DFT results

When Hf2ON2 (space group P1) is calculated with hybrid DFT (HSE06), the calculated band-gap energy is 3.1 eV. We ran DFT (r2SCAN) on Ca3AgZn2 (space group P4/mmm) and found that its C11 is 55.1 GPa, its C12 is 29.4 GPa, its C13 is 28.9 GPa, its C33 is 55.8 GPa, its C44 is 24.6 GPa and its C66 is 30.6 GPa. We ran DFT (r2SCAN) on Sr2Pd4Ga3Bi (space group P-4m2) and found that its shear modulus of elasticity is 20.9 GPa, its Young's modulus E is 57.9 GPa, its Poisson ratio is 0.38, its mass density is 7.96 g/cm3, its bulk modulus (K) is 82.9 GPa and its universal anisotropy index A^U is 0.37. We ran hybrid DFT (HSE06) on Ca2RuIrO6 (space group C2/m) and found that its calculated min. direct gap is 1.63 eV. When Tl2PdBr3Cl (space group Amm2) is calculated with r2SCAN+rVV10, the ΔHf is -0.8 eV/atom. When K3Ca2OsO6 (space group C2/m) is calculated with DFT (r2SCAN), the conduction-band effective mass is 9.10 m₀. We ran DFT (r2SCAN) on AgHfGe2O7 (space group C2) and found that its effective hole mass along a direction tilted 6° from the normal to the b–c plane is 2.4 m₀, its hole band mass in a direction inclined at 6° to [001] is 6.3 m₀ and its hole effective mass along b is 23 m₀. We ran DFT (r2SCAN) on Ti4MnCu3 (space group P4/mmm) and found that its distance between the nearest titanium and manganese atoms is 2.56 Å and its distance between the nearest titanium and copper atoms is 2.63 Å.